Computed values

CuLaSe$_2$ (space group P2$_1$/c, No. 14), V$_{La}^{×}$ defect, lanthanum-rich environment by r2SCAN → formation energy 7.07 eV
cubic H$_2$Ho, V$_{Ho}^{×}$ defect, holmium-rich environment by r2SCAN → formation energy 3.71 eV
NbW5Mo4 (space group P4/mmm), neutral W vacancy, site 1d at 0.5 0.5 0.5, W-rich by r2SCAN → formation energy 3.20 eV
MnRb$_2$S$_2$ (space group Ibam, No. 72), V$_{S}^{×}$ defect, sulfur-rich environment by r²SCAN+rVV10 → formation energy 4.54 eV